Simulation summary

According to r2SCAN+rVV10, CaHfSb in P4/nmm has an ε1 at 633 nm of 1.2 and an imaginary part of the dielectric constant at a wavelength of 633 nm of 12.
According to r²SCAN, Ti2CdC MAX phase has a calculated bandgap energy of 0.00 eV.
According to r²SCAN, YZnGa in Imm2 has an ε2 at 0.5 eV excluding the intraband (Drude) term of 37, an ε2 at 0.75 eV excluding the intraband (Drude) term of 16, an ε2 at 1 eV excluding the intraband (Drude) term of 11, an ε2 at 1.25 eV excluding the intraband (Drude) term of 15, an ε2 at 1.5 eV excluding the intraband (Drude) term of 28 and an ε2 at 2 eV excluding the intraband (Drude) term of 11.
According to r2SCAN+rVV10, La6As5P in C2/m has a bulk elastic modulus of 73 GPa.